rev-vdW-DF2 run on reaction Ir(MeCp)* + O* → Ir* + cyclo[C(CH3)(O)CHCHCHCH]* on Ir(111) (remark: the saddle is only one stage's, and another may be higher; a much lower path may exist; DFT didn't follow the whole path) finished: Ir-C distance in the transition state (breaking bond) = 2.12 Å, C-O distance in the transition state (forming bond) = 2.12 Å, magnitude of the transition state's imaginary frequency (rigid slab) = 270 cm-1, net Bader charge on the adsorbate in the transition state = -0.29 e, zero-point correction to the forward barrier = -0.08 eV
rev-vdW-DF2 run on Ir(CH2CHCH2)3* → Ir(CH2CHCH2)2* + CH2CHCH2* reaction on silicon-terminated IrSi(011) (axes b < a < c) (remark: the barrier may be far too high, as the path may not begin at the reactant's lowest pose; DFT didn't follow the whole path) finished: Ir-C distance in the transition state (breaking bond) = 2.73 Å, magnitude of the transition state's imaginary frequency (rigid slab) = 127 cm-1, net Bader charge on the adsorbate in the transition state = -1.13 e, zero-point correction to the forward barrier = -0.02 eV